Formula	Symmetry	Case	Method	Result
ordered Cd0.25Hg0.75I2	No. 111	-	PBE+D3(BJ)	lattice parameter a 6.230 Å; unit cell dimension c 12.42 Å
Rh (rhodium metal)	No. 225	neutral hydrogen interstitial defect, 27 atoms per supercell	DFT (PBEsol)	largest atomic shift in the host crystal 0.038 Å